Simulation summary

When the (001) face of TiTe3 (P21/m) is calculated with r²SCAN+rVV10, the surface energy is 0.21 J/m^2.